Compound; Symmetry; Case; Theory; Remark; Result
gaseous chlorodimethylaluminium (AlMe2Cl); -; "C atom (bonded to 3 H and Al; one of 2 alike), isolated molecule"; all-electron r2SCAN ΔSCF on r2SCAN+rVV10 geometries; its lab check passed, but lacked some of these elements; C 1s XPS peak shift in binding energy, referenced to C with 4 bonded H neighbours in CH4 vapour -0.94 eV
N on O's site near the interface of amorphous Al2O3 on amorphous In3GaZn2O8; -; 2.4 Å into the amorphous In3GaZn2O8 from interface 1, at a site bonded to 2 Ga + 1 Zn; TASK; "one site in one model; includes a wider rearrangement of the stack; not converged with the cell's size; the same calculation in HSE06 missed its lab check"; "U_eff = E(q+1) + E(q−1) − 2E(q) at q = +3 0.70 eV; U_eff = E(q+1) + E(q−1) − 2E(q) at q = +2 0.31 eV; U_eff = E(q+1) + E(q−1) − 2E(q) at q = +1 -1.27 eV; U_eff = E(q+1) + E(q−1) − 2E(q) at q = 0 0.78 eV"
bare Pt(111); -; ordered monolayer of the carboxylic acid C13H23F3O2 (R-COOH → RCOO* + ½ H2, R = 12,12,12-trifluorododecyl), 3.75 molecules per nm², 1 per cell; BEEF-vdW on rev-vdW-DF2 geometries; not checked against measurements; "per-molecule reaction energy ΔEr (from the uncoated surface and gaseous reactant, ΔEr < 0 favorable) -0.90 eV; substrate work function before coating 5.92 eV"
aluminum arsenide; F-43m; substitutional As on the Al site at the As-core 30° Shockley partial, Burgers vector 1/6⟨112⟩, line along ⟨110⟩, glide plane (111), core structure: glide set, with its core atoms paired along the line, one defect per 16.1 Å of line; r2SCAN meta-GGA; this method missed its lab check in Si; "defect–dislocation binding energy at midgap EF, q = 0 at the core and q = +1 in the bulk, positive for attraction 0.82 eV; Eb to the dislocation (q = +1, Eb > 0 attractive) 0.08 eV; Eb to the dislocation (q = 0, Eb > 0 attractive) 0.78 eV"
aqueous oxidation of the Si-P bond of SiH2(OH)-PH2 (a cluster model of phosphorus-doped silicon) by peracetic acid with HF; -; 3 additional explicit water molecules, 1 M preassociated etchant, stepwise oxidation; PBE0-D3(BJ)/SMD//B3LYP-D4; this method missed its lab check; "relative Gibbs energy of the pre-reactive complex (25 °C, separated reactants as zero) 15.4 kJ mol⁻¹; relative Gibbs energy of the intermediate adduct (25 °C, separated reactants taken as zero) 52.8 kJ mol⁻¹; TS2 Gibbs energy relative to the reactant asymptote, P-O forming, Si-P breaking, O-O breaking, 2 H transfers, 25 °C 75.3 kJ mol⁻¹; Gibbs energy ΔG of the post-reactive complex relative to the reactants at infinite separation (25 °C) -403.9 kJ mol⁻¹"
initially bare InP(110), after adsorbing 5.4 I per nm²; -; reaction 1/2 I2(g) → I(surface), 1.47 nm² cell; r2SCAN+rVV10; "this method missed its lab check on metals; a rebuilt layer, which a real surface needn't reach"; "mean reaction energy between zero coverage and this coverage -1.40 eV; coverage-averaged reaction energy, 4.1 nm⁻² → this coverage -1.10 eV"
bilayer of a-HfO2 on top of a-SiO2; -; "O atom (bonded to 2 Si at 1.69 to 1.71 Å and 1 Hf at 2.40 Å; 3.3 Å from the defect's centre; 1.5 Å into the amorphous SiO2 from the interface) at interstitial O (charge -2; 1.4 Å into the amorphous SiO2 from the interface) in a stack"; HSE06 ΔSCF; "atoms' shifts narrowly missed their lab check; one small model of the interface; includes a wider rearrangement of the stack; includes this model's interface dipole"; EB − ⟨EB⟩ for O 1s (average taken inside the amorphous HfO2 without the defect) 1.78 eV
monoclinic hafnia; -; aluminum substitutional on hafnium paired with a niobium substitutional on hafnium, lowest-energy structure taken separately for each charge; HSE06 hybrid DFT; not checked against measurements; "change in defect formation energy at -1.5% volumetric strain under hydrostatic deformation, charge state 0 -160 meV; change in defect formation energy at +1.5% volumetric strain under hydrostatic deformation, charge state 0 161 meV; strain-induced shift in formation energy under -2% in-plane biaxial strain on (001), charge state q = 0 -571 meV; strain-induced shift in formation energy under +2% in-plane biaxial strain on (001), charge state q = 0 422 meV; change in defect formation energy at -1% strain under uniaxial stress along [100], charge state 0 -60 meV; change in defect formation energy at +1% strain under uniaxial stress along [100], charge state 0 64 meV"
amorphous AlN; -; reaction Al-N + H2S → Al-SH + H-N of one molecule with one Al-N bond, at one 1.81 Å bond picked for a low transition state and for a low product, with the attacked Al bonded to 4 N, and the leaving N to 4 Al at angles of 86°, 109° and 126° to the bond; PBE0-D3(BJ) on r2SCAN+rVV10 geometries; "not checked against measurements; a learned potential made the glass; other bonds change too; the search is unsure in glasses with a metal"; energy of the molecular precursor state relative to the gas-phase molecule plus the empty glass 0.78 eV
quartz (silica); P3221; carbon substitutional on silicon paired with interstitial hydrogen, total spin moment of 1 μB in the 0 charge state and 0 μB in the -1 charge state, with a metastable structure in the -1 charge state; r2SCAN meta-GGA; "it has rearranged away from the named sites; one charge is never the lowest (negative U); this method missed its lab check"; "(0/-) level relative to the valence band maximum 5.25 eV; (0/-) level's depth below the conduction band minimum 1.36 eV"
silicon; -; gold on a lattice site paired with interstitial carbon, spin magnetic moments of 2 and 1 μB in charge states +1 and 0, respectively; HISS; "the same atoms are lower as another defect; the spin is unsure; such values missed their lab check"; "vertical emission energy for radiative electron capture at charge state +1 1.06 eV; vertical electron photoionization energy of the defect in charge state 0 1.31 eV; Eem^vert (h⁺ capture, initial q = 0) 0.11 eV; vertical photoionization energy for hole emission from charge state +1 0.36 eV"
short-circuited RuAl(110)/HfO2(001)/RuAl(110) capacitor with a ferroelectric Pca2_1 film; -; 8 cation planes thick, CsCl-type RuAl strained to fit the film, abrupt single-domain model, polarization counted from cubic fluorite, polarized from bottom to top, with one O moved from the film's outermost layer into the electrode at the top interface, one per 79 Å², neutral cell, planes counted from the interface that the polarization points away from; r2SCAN+rVV10; not checked against measurements; "layer-resolved density of states at EF for cation layer 7 0.0049 per eV per cation; layer-resolved density of states at EF for cation layer 8 0.11 per eV per cation"
wurtzite GaN; P63mc; Li on Ga's site next to Sn on Ga's site, charge 0, spin 1/2, about C1 symmetry, nucleus: N with 3 Ga at 1.94 to 1.95 Å and 1 Li at 2.34 Å, with the most spin; r2SCAN on HSE06 geometries; -; "e²Qq/h (¹⁴N) 3.64 MHz; N↑ − N↓ in the atom's Voronoi cell 0.708 electrons"
Hf at the Ru(0001)/O-terminated α-quartz SiO2(0001) coincidence interface; -; solute replacing the most open Ru atom, one per 0.82 nm², 13:4 surface-cell coincidence, 13.9° rotation, strain on SiO2 -0.9% and -0.9%; r2SCAN meta-GGA; "not checked against measurements; an idealized interface, with no sites tried inside the SiO2; the solute relaxes over 1 Å off that site"; E_seg relative to a substitutional site in bulk Ru (negative if bound) -3.96 eV
fluorinated bixbyite In2O3(111), F areal density 3.4 × 10¹⁴ cm⁻²; -; ligand transfer F* + SiCl4 → Cl* + SiFCl3, which hands Cl to a top In atom (originally bonded to 3 O and 3 F), in-plane supercell area: 1.78 nm2; HSE06-D3(BJ)//r2SCAN+rVV10; "r2SCAN+rVV10 missed its lab check on barriers; the reagent may bind far more strongly at the surface's O"; "intrinsic barrier from the adsorbed state 0.72 eV; overall activation barrier including product desorption (maximum energy increase from any state to a subsequent one) 0.72 eV"
wurtzite ZnO; P63mc; Na on Zn's site, charge -1, C3v symmetry, atom: the defect's Na, with 4 O as neighbours; r2SCAN meta-GGA; -; "maximum eigenvalue of the atom's 3×3 on-site Hessian block (all other atoms frozen) 7.17 eV/Å²; middle eigenvalue of the on-site force-constant matrix with all other atoms held fixed 7.12 eV/Å²; smallest eigenvalue of the on-site force-constant matrix with all other atoms held fixed 6.39 eV/Å²"
amorphous In-Zn oxide (In:Zn = 5:1); -; "In atom (bonded to 6 O; 2.76 Å from the defect) at interstitial H (charge -1; as a hydroxyl; nearest metals In at 2.4 Å, In at 2.7 Å, In at 2.8 Å, In at 2.8 Å and Zn at 3.2 Å)"; r2SCAN meta-GGA; "not checked against measurements; a learned potential made the glass; it may ionize in a larger cell; metals trap two of the electrons, and in HSE06 such forms are almost never as stable as charge +1; includes a lasting rearrangement of the glass; without the cell's charged background, about 0.2 eV higher per unit of positive charge; with the core hole its sign may differ"; "initial-state In 1s core-level shift (CLS) from the mean In binding energy in the defect-free film -0.09 eV; initial-state In 1s core-level binding energy shift relative to the same atom in the defect-free structure 0.07 eV"
bare GaAs(111)B-(2×2); -; neutral S atom on As's site, 1.66 nm² simulation cell; r2SCAN+rVV10; "this method missed its lab check; includes a rearrangement of the surface; its electronic state is in doubt"; segregation energy, E(atomic layer 3) − E(atomic layer 5) -0.20 eV
amorphous gallium zinc oxide with an atomic Ga:Zn ratio of 5:1; -; "Ga atom (bonded to 4 O; 3.95 Å from the defect) at an O vacancy (charge 0; the missing O was bonded to 3 Ga; nearest metals Ga at 1.4 Å, Ga at 1.6 Å, Ga at 2.0 Å, Ga at 2.8 Å and Zn at 3.1 Å)"; r2SCAN meta-GGA; "not checked against measurements; a learned potential made the glass; with the core hole its sign may differ"; "initial-state Ga 1s core-level shift (CLS) from the mean Ga binding energy in the defect-free film 0.09 eV; initial-state Ga 1s core-level binding energy shift relative to the same atom in the defect-free structure 0.17 eV"
Pd2Al3; P-3m1; freestanding [2-1-10]-oriented nanowire, 0.58 nm in diameter,, 7 atoms per unit cell, composition Al4Pd3; RPBE on rescaled r2SCAN geometries; this method missed its lab check on elements' work functions; WF 4.16 eV
amorphous In-Ga-Zn-O (In:Ga:Zn = 4:1:1); -; O atom (bonded to 2 In and 1 Ga at 1.85 to 2.13 Å), undefected host, quenched structure no. 7; r2SCAN with semicore states; "such values missed their lab check; a learned potential made the glass"; nuclear quadrupole coupling constant C_Q of ¹⁷O 5.11 MHz
monoclinic zirconium dioxide; P21/c; chlorine substitutional on oxygen paired with a tantalum substitutional on zirconium, charge 0, spin 1, on the O site with 3 Zr at a mean 2.09 Å, about C1 symmetry, nucleus: Zr with 7 O at 2.05 to 2.28 Å, 3.19 Å from the atom with the most spin; PBEsol on HSE06 geometries; "hardly checked against measurements for such a metal; the isotropic part is numerically unsure by about 3 MHz; the isotropic part lacks core polarization"; isotropic hyperfine parameter a for zirconium-91 3.04 MHz
amorphous In-Ga-Zn oxide (In:Ga:Zn = 4:2:3); -; "Zn atom (bonded to 4 O; 2.33 Å from the defect) at an O vacancy with one H 3.4 Å away (charge -1; as H on metal; the missing O was bonded to 1 In, 1 Ga and 2 Zn; the metals nearest to the vacant site are In at 1.4 Å, In at 2.1 Å, In at 2.1 Å, Zn at 3.0 Å and Ga at 3.4 Å)"; r2SCAN meta-GGA; "not checked against measurements; a learned potential made the glass; metals trap two of the electrons, and in HSE06 such forms are almost never as stable as charge +1; without the cell's charged background, about 0.2 eV higher per unit of positive charge; with the core hole its sign may differ"; "initial-state Zn 1s core-level shift (CLS) from the mean Zn binding energy in the defect-free film 0.03 eV; initial-state Zn 1s core-level binding energy shift relative to the same atom in the defect-free structure 0.13 eV"
gallium phosphide; -; silicon substitutional on gallium paired with interstitial hydrogen, charge +1, spin 1/2, about C3v symmetry, nucleus: Ga with 4 P at 2.35 to 2.36 Å, 5.68 Å from the atom with the most spin, mean of 3 alike; r2SCAN on HSE06 geometries; this charge is never the stable one; N↑ − N↓ in the atom's Voronoi cell 0.008 electrons
amorphous indium gallium oxide with an atomic In:Ga ratio of 1:5; -; "Ga atom (bonded to 4 O; 3.51 Å from the defect) at an O vacancy (charge 0; the missing O was bonded to 1 In and 2 Ga; nearest metals Ga at 1.4 Å, In at 1.7 Å, Ga at 2.6 Å, Ga at 3.5 Å and Ga at 3.5 Å)"; LAK on r2SCAN geometries; "such values missed their lab check; a learned potential made the glass; includes a lasting rearrangement of the glass"; C_Q (e²qQ/h) of ⁷¹Ga 16.6 MHz
4H-silicon carbide; P63mc; carbon-on-silicon antisite defect paired with a gallium substitutional on silicon, 4H polytype, charge 0, Cs symmetry, local vibrational mode: the highest of 3, mostly of atoms other than the defect's C, in a phonon gap; HSE06 at r2SCAN's lattice; its lab check passed, but had no case like this; harmonic wavenumber ν̃ 730 cm⁻¹
TaB2; P6/mmm; Re migration by the interstitial mechanism; RPBE on r2SCAN geometries; not checked against measurements; "Em in the (001) plane 3.04 eV; upper limit on the migration energy for diffusion in all three dimensions 4.34 eV; formation energy of the highest transition state for Re migration, referenced to bulk Re 10.93 eV; energy of the true interstitial relative to the lowest-energy configuration, in which it occupies a host site 2.24 eV; migration barrier for purely interstitial diffusion, without occupying a host lattice site 1.67 eV"
gas-phase dissociative ionization e⁻ + GeH3(NEt2) → GeH2(NEt2)⁺ + H + 2 e⁻; -; -; CCSD(T)//ωB97X-D3(BJ); not checked against measurements; thermodynamic threshold (T = 0 K) 9.61 eV
the gas-phase dissociative ionization e⁻ + PtHMe(cod) → PtMe(cod)⁺ + H + 2 e⁻; -; cod: 1,5-cyclooctadiene; B2GP-PLYP-D3(BJ)//ωB97X-D3(BJ); not checked against measurements; thermodynamic threshold (T = 0 K) 9.30 eV
V_O + F near the interface of a-ZrO2 on a-Al2O3; -; d_int = 0.1 Å (in a-Al2O3, from interface #1); HSE06 hybrid DFT; "one site in one model; not checked against measurements"; fluorine binding energy with respect to interstitial F 5.5 Å into amorphous Al2O3 (positive = bound), Fermi level at the conduction-band minimum of amorphous ZrO2 -0.12 eV
Sc/V co-substituted Pca2₁ Hf0.5Zr0.5O2 (Sc on 9.38% of cation sites, V on 9.38% of cation sites); -; fully relaxed, one Hf13Zr13Sc3V3O64 SQS, uniform switching through the tetragonal P4_2/nmc structure; DFT (PBEsol); "the same calculation in r2SCAN+rVV10 missed its lab check; real films switch at far lower fields"; "ideal coercive field from the steepest point of the switching energy profile, forward 31.2 MV/cm; intrinsic coercive field from the maximum slope of the switching path, backward 33.9 MV/cm"
CH3OH(ads) → CH3(ads) + OH(ads) on mixed-terminated (Si/Ti) Ti5Si3(0001); -; -; rev-vdW-DF2; "this method missed its lab check; the program warned about an electronic state"; "activation energy from the adsorbed reactant 0.70 eV; energy of the activated complex relative to the reactant in the gas phase -0.38 eV"